Calculated properties

compound; system; method; remark; result
V_O+2H complex in a-GaZnO (Ga:Zn = 2:1); -; HISS; "a learned potential made the glass; not checked against measurements"; "standard deviation of the per-H reaction energy for H uptake by the vacancy from H2 gas across sites, charge state 0 when empty, 0 when filled, E_F at the conduction band minimum 0.21 eV; standard deviation of the per-H reaction energy for H uptake by the vacancy from H2 gas across sites, charge state +2 when empty, 0 when filled, E_F at the conduction band minimum 0.26 eV"
amorphous In-Zn-O with In:Zn = 1:3; "Zn atom (neighbours O at 1.85, 1.87 and 2.24 Å; nearest metal Zn at 2.67 Å; 2.44 Å from the defect) at an O vacancy (charge +1; the missing O was bonded to 2 In and 2 Zn; nearest metals In at 2.0 Å, Zn at 2.4 Å, In at 2.5 Å, Zn at 2.7 Å and Zn at 2.8 Å)"; HSE06 on r2SCAN geometries; "a learned potential made the glass; it may ionize in a larger cell; this form is never the stable one in HSE06"; "N_s↑ − N_s↓ in the atom's PAW sphere 0.012 electrons; spin-up minus spin-down p occupancy of the atom's PAW sphere 0.020 electrons; atomic d spin population ρ_d within the PAW radius 0.016 electrons"
fluorine-on-oxygen substitutional defect in InGaZnO4 (amorphous, 270 K/ps cooling); O site with d(O–Zn) = 1.93 Å and d(O–In) = 2.06, 2.13 Å in the defect-free cell, ε_F at CBM, μ = ½E(F2) and ½E(O2); DD-PBE0; "a learned potential made the glass; not checked against measurements; one site in one model"; "E_form, charge state +1 -1.15 eV; E_form, charge state -1 0.26 eV"
OH-functionalized amorphous SiO2 at 4.1 OH/nm²; "etch step (*O)2SiF2 + H2S(g) → (*O)SiF2(SH) + *OH (H2S breaking the Si-O back bond; once the site has reacted with 1 HF), site: Si, initial bonds: F 1.57 Å, F 1.58 Å, O 1.60 Å, O 1.61 Å, bond broken: 1.61 Å, cell area: 1.45 nm²"; HSE06-D3(BJ)//r2SCAN+rVV10 with a ωB97M-V cluster correction; "not checked against measurements; one patch of a glass that a learned potential made; one site of one small amorphous model; the surface is metastable, as it has a lower form"; "pre-reaction adsorption energy (negative = favorable) -0.42 eV; reaction energy from separated reactants to product 0.32 eV"